NdPdI (space group P-3m1) | r2SCAN+rVV10 | density: 6.71 g/cm³ | energy above competing phases: 25 meV/atom
GeSb2Te4 (space group No. 160), (11-20) facet | r2SCAN+rVV10 | surface energy: 0.50 J/m²
scandium vanadium oxide ScV2O6 (space group No. 4) | r2SCAN+U | density: 4.21 g/cm³ | energy above competing phases: 85 meV/atom
ZnH3CPO4 (space group No. 148) | Boltzmann equation in the hybrid HSE06 | share of the lattice thermal conductivity that is tunnelling between modes at 300 K by the Boltzmann equation in HSE06: 31.32 % | ratio of the best direction's lattice thermal conductivity to the worst's at 300 K by the Boltzmann equation in HSE06: 1.31 | lattice thermal conductivity in its worst direction at 300 K by the Boltzmann equation in HSE06: 1.80 W/(m K) | mean width of the phonons, as a share of their frequency, at 300 K by the Boltzmann equation in HSE06: 4.64 % | mean lattice thermal conductivity in HSE06 at 300 K: 1.98 W/(m K)
gallium bismuth phosphide Ga2BiP (space group No. 122) | r2SCAN meta-GGA | shear modulus: 39 GPa | Young's modulus: 96 GPa
calcium tin nitride Ca3SnN3 (space group No. 148) | r2SCAN meta-GGA | calculated band gap: 1.23 eV
barium niobium oxide Ba3Nb2O7 (space group No. 139) | r2SCAN meta-GGA | resistivity at 300 K of a square wire 8 nm wide in r2SCAN, with any correction for spin-orbit coupling: 24.0 μΩ cm | Drude lifetime of the electrons at 300 K in r2SCAN, with any correction for spin-orbit coupling: 21.8 fs | phonon-limited resistivity at 77 K by Ziman's formula in r2SCAN, with any correction for spin-orbit coupling: 1.41 μΩ cm | plasma energy in r2SCAN, with any correction for spin-orbit coupling: 3.32 eV | rise of the phonon-limited resistivity with temperature at 300 K in r2SCAN, with any correction for spin-orbit coupling: 0.472 % per K | ratio of the highest to the lowest resistivity by direction in r2SCAN, with any correction for spin-orbit coupling: 16.54
lithium zirconium telluride LiZr3Te6 (space group No. 164) | the bands' velocities (r2SCAN, with PBEsol's spin-orbit correction) | plasma energy in r2SCAN, with any correction for spin-orbit coupling: 2.43 eV
LaHBr2 (space group No. 194) | HSE06+D3 | formation energy: -1.81 eV per atom
Zr-Co-Al compound Zr3Co3Al (space group No. 63) | isotropic Eliashberg theory in r2SCAN | superconducting temperature by isotropic Eliashberg theory: 0.8 K
TiGeO4 (space group No. 65), gap: own, wavelength: 589, thickness: 500 | r2SCAN with independent particles and r2SCANh's gap, at 589 nm | refractive index at 589 nm, if that lies below the direct gap: 2.31 | birefringence at 589 nm, if that lies below the direct gap: 0.172
NO3Br (space group No. 19) | HSE06+D3 | scattering efficiency of the strongest Raman line above 50 cm⁻¹ in HSE06: 982.6 10⁻⁹ per cm and steradian | scattering efficiency of all the Raman lines above 50 cm⁻¹, longitudinal ones aside, in HSE06: 3951.4 10⁻⁹ per cm and steradian | share of the strongest Raman line in the spectrum's area, in HSE06: 25 % | highest vibration at Γ, without the longitudinal shift, in HSE06: 1686 cm⁻¹
lead telluride PbTe3 (space group No. 11) | r2SCAN+rVV10 | formation energy: -0.15 eV per atom
copper zinc indium selenide Cu2ZnIn2Se5 (space group No. 8) | HSE06 hybrid DFT | calculated least direct gap: 0.74 eV | density: 5.53 g/cm³ | energy above competing phases: 11 meV/atom
magnesium cadmium zinc sulfide Mg2CdZn2S5 (space group No. 119) | AMSET without the carriers' screening of phonons (r2SCAN's bands fitted to HSE06's, with spin-orbit coupling) | mobility of electrons at 600 K by AMSET: 51 cm²/(V s) | peak power factor with electrons at 600 K by AMSET: 2.9 μW/(cm K²) | Seebeck coefficient with 10¹⁹ electrons per cm³ at 600 K by AMSET: -204 μV/K | peak figure of merit with electrons at 600 K for an assumed lattice: 0.15 | mobility of electrons at 600 K by AMSET along the second-best axis: 52 cm²/(V s) | rate at which polar phonons scatter electrons in the pure crystal at 600 K: 130.2 per ps
barium magnesium antimonide BaMg2Sb2 (space group No. 164) | HSE06 hybrid DFT | formation energy: -0.93 eV per atom
Ti4N5 (space group I4/m) | r2SCAN meta-GGA | phonon-limited resistivity at 300 K along the best direction in r2SCAN, with any correction for spin-orbit coupling: 63.69 μΩ cm
molybdenum gallium carbide Mo5GaC2 (space group No. 71), (001) facet | r2SCAN meta-GGA | surface energy: 2.52 J/m²
lanthanum gallium oxide La3Ga5O12 (space group No. 230) | r2SCAN meta-GGA | volume: 12.7 Å³ per atom
Cu2B2Se3S (space group No. 5) | r2SCAN meta-GGA | volume: 16.1 Å³ per atom
Pd2As (space group Cmc21) | r2SCAN, quasi-harmonic to first order | mean linear thermal expansion at 300 K by r2SCAN: 7.25 10⁻⁶/K | mean linear thermal expansion from 300 to 1000 K by r2SCAN: 7.6 10⁻⁶/K | mean Grüneisen parameter at 300 K by r2SCAN: 1.00 | thermal pressure coefficient at 300 K by r2SCAN: 2.58 MPa/K
potassium sodium niobium oxide KNaNb2O6 (space group No. 6) | r2SCAN meta-GGA | calculated band gap: 2.43 eV
Nb3SiC (space group Cmcm) | r2SCAN meta-GGA | shear modulus: 124 GPa | Young's modulus: 316 GPa
pseudobrookite MgTi2O5 | r2SCAN+rVV10 | net magnetic moment: 0.00 μB per atom